First-principles data

[rev-vdW-DF2] OH adsorbed on Ni(111), surface cell area 0.85 nm² (remark: not checked against measurements; the surface itself rearranges): mean reaction energy per adsorbate for forming the adlayer from H₂O(g) and H₂(g), at 11.8 nm⁻² = -0.06 eV
[r²SCAN+rVV10 with PBEsol's Born charges and ε∞] perovskite SrTiO3 with 1 La for Sr and 1 Al for Ti in 4 formula units, lowest arrangement found, (001) film clamped to the lattice of SrRuO3, space group P1, pseudocubic axes a ≤ b, single domain at 0 K and fixed strain (remark: this method missed its lab check; for one orientation of the dopants; the cell is polar, so this may be a frozen ferroelectric's response; r2SCAN+rVV10 missed a lab check of how strain shifts anatase's soft mode; omits the quantum motion that keeps real SrTiO3 non-polar): induced polarization along the film normal at E = 1 MV/cm (softer bias polarity) = 4.92 μC cm⁻², stored energy density at an out-of-plane field of 1 MV/cm in the softer direction = 2.46 J/cm³